## Re in Ta at 700 K
r²SCAN results
ΔG<sub>seg</sub> at grain boundaries: -0.111 eV
E<sub>seg</sub> at the most stable site: -0.033 eV
excess volume per solute atom: -4.398 Å^3

## Ca2In on InAlAs2(001)
r²SCAN with HSE06 band edges results
remark: this method failed its lab check
barrier height Φ<sub>Bn</sub>: 0.09 eV
barrier height Φ<sub>Bp</sub>: 1.27 eV

## monolayer GaS on Sc(10-10)
r²SCAN+rVV10 results
remark: the sheet didn't stay whole
unrelaxed work of separation W<sub>sep</sub>: 8.666 J m-2
interlayer distance: 0.718 angstrom
contact work function: 3.651 eV
change in E<sub>vac</sub> after adding the 2D layer: 1.874 eV

## I-42d AgInSe2(103) on I-42d AgGaSe2(103)
r²SCAN+rVV10 with dielectric-dependent hybrid r²SCAN band edges results
remark: not checked against measurements
hole barrier from AgInSe<sub>2</sub> into AgGaSe<sub>2</sub>: 0.03 eV
electron barrier from AgGaSe<sub>2</sub> into AgInSe<sub>2</sub>: -0.53 eV

## AuPb<sub>3</sub> deposited on ZnO (000-1)
r²SCAN with HSE06 band edges results
remark: this method failed its lab check
barrier height Φ<sub>Bn</sub>: 0.82 eV
barrier height Φ<sub>Bp</sub>: 1.68 eV

## Zr<sub>3</sub>Al<sub>3</sub>C<sub>5</sub> (0001) (P6<sub>3</sub>/mmc) on top of Ga<sub>2</sub>AsP (100) (P-4m2) [zincblende (110)]
r²SCAN+rVV10 results
remark: this method failed a lab check: work of separation
work of interfacial separation: 1.93 J m-2

## Hf<sub>3</sub>Si<sub>2</sub> deposited on CdTe (001)
r²SCAN results
energy per unit interface area: 0.67 J m-2

## Bi on SiGe(110)
r²SCAN results
energy per unit interface area: 0.61 J m-2

## film of InGaAs<sub>2</sub> (100) (P-4m2) [zincblende (110)] on SiO<sub>2</sub> (100) (P4<sub>1</sub>2<sub>1</sub>2)
r²SCAN+rVV10 with HSE06 band edges results
hole barrier from InGaAs<sub>2</sub> into SiO<sub>2</sub>: 3.37 eV
electron barrier from SiO<sub>2</sub> into InGaAs<sub>2</sub>: -3.62 eV

## P63/mcm Zr5Si3(10-10) on P63/mmc WSe2(0001)
r²SCAN+rVV10 with HSE06 band edges results
remark: this method failed a lab check: a barrier's change between two metals on one substrate
barrier height Φ<sub>Bn</sub>: 0.49 eV
barrier height Φ<sub>Bp</sub>: 0.92 eV

## film of ZnGeAs<sub>2</sub> (100) (I-42d) on AlInAs<sub>2</sub> (001) (P-4m2) [zincblende (100)], fit 3
r²SCAN+rVV10 with dielectric-dependent hybrid r²SCAN band edges results
remark: not checked against measurements
hole barrier from ZnGeAs<sub>2</sub> into AlInAs<sub>2</sub>: 0.41 eV
electron barrier from AlInAs<sub>2</sub> into ZnGeAs<sub>2</sub>: -0.20 eV

## Zr<sub>3</sub>GeO<sub>8</sub> (001) (I-42m) on top of Ni (100) (Fm-3m)
r²SCAN+rVV10 results
remark: this method missed its lab check
electronic contribution to the film's out-of-plane dielectric constant: 4.56

## ZrRu (100) (Pm-3m) on top of HfO<sub>2</sub> (001) (P4<sub>2</sub>/nmc)
r²SCAN+rVV10 results
minimum distance across the interface d<sub>min</sub>: 2.08 angstrom
interfacial dipole shift: 0.54 eV

## Bi (0001) (R-3m) on top of PbSe (111) (Fm-3m)
r²SCAN+rVV10 results
remark: this method failed a lab check: work of separation
work of interfacial separation: 0.37 J m-2

## La<sub>2</sub>O<sub>3</sub> (0001) (P-3m1) on top of VN (100) (Fm-3m)
r²SCAN+rVV10 results
remark: an idealized interface; this method failed its lab check
frozen-ion A/C of the interface: 0.2 m²/F
EOT increase with ions held fixed: 0.1 angstrom

## In<sub>0.125</sub>Al<sub>0.125</sub>Ga<sub>0.75</sub>P<sub>0.0625</sub>Sb<sub>0.9375</sub>/GaSb heterostructure on GaSb(001)
HSE06 with spin–orbit coupling results
electron barrier from In<sub>0.125</sub>Al<sub>0.125</sub>Ga<sub>0.75</sub>P<sub>0.0625</sub>Sb<sub>0.9375</sub> into GaSb: 0.009 eV
hole barrier from In<sub>0.125</sub>Al<sub>0.125</sub>Ga<sub>0.75</sub>P<sub>0.0625</sub>Sb<sub>0.9375</sub> into GaSb: -0.069 eV
calculated E<sub>g</sub>(In<sub>0.125</sub>Al<sub>0.125</sub>Ga<sub>0.75</sub>P<sub>0.0625</sub>Sb<sub>0.9375</sub>): 0.649 eV
calculated E<sub>g</sub>(GaSb): 0.589 eV

## Pd<sub>3</sub>S (001) (Cmcm) on top of Sr<sub>3</sub>Ti<sub>2</sub>O<sub>7</sub> (001) (I4/mmm)
r²SCAN+rVV10 results
remark: this method failed a lab check: work of separation
work of interfacial separation: 1.14 J m-2

## Al<sub>x</sub>Ga<sub>1−x</sub>N (x = 0.125)/In<sub>0.1875</sub>Al<sub>0.25</sub>Ga<sub>0.5625</sub>N heterostructure on Al<sub>0.125</sub>Ga<sub>0.875</sub>N(10−10)
HSE06 with spin–orbit coupling results
remark: this method failed a lab check: barrier for holes
hole barrier from Al<sub>0.125</sub>Ga<sub>0.875</sub>N into In<sub>0.1875</sub>Al<sub>0.25</sub>Ga<sub>0.5625</sub>N: -0.050 eV

## TaTe<sub>4</sub> (110) (P4/mcc) on top of Mg<sub>2</sub>Sn (110) (Fm-3m)
r²SCAN+rVV10 results
remark: this method failed a lab check: work of separation
work of interfacial separation: 0.61 J m-2

## largely disordered Ti<sub>3</sub>La on top of a-ZrO<sub>2</sub>
r²SCAN with HSE06 band edges results
remark: a learned potential made the glass; doubtful
barrier height Φ<sub>Bp</sub>: 4.273 eV

## Be (0001) (P6<sub>3</sub>/mmc) on top of CdS (110) (F-43m)
r²SCAN+rVV10 results
remark: this method failed a lab check: work of separation
work of interfacial separation: 0.78 J m-2

## Cd (10-10) (P6<sub>3</sub>/mmc) on top of ZnO (10-10) (P6<sub>3</sub>mc)
r²SCAN+rVV10 results
remark: this method failed a lab check: work of separation
work of interfacial separation: 1.23 J m-2

## AlGa<sub>3</sub>N<sub>4</sub> (010) (Cm) [wurtzite (11-20)] on top of ZrSiO<sub>4</sub> (110) (I4<sub>1</sub>/amd)
r²SCAN+rVV10 results
work of interfacial separation: 1.15 J m-2
minimum distance across the interface d<sub>min</sub>: 1.74 angstrom
interfacial dipole shift: -0.09 eV

## amorphous SiO<sub>2</sub>/largely crystalline HfO<sub>2</sub> with a layer of Nb oxide
r²SCAN with HSE06's opening results
remark: a learned potential made the glass
calculated slab bandgap: 4.133 eV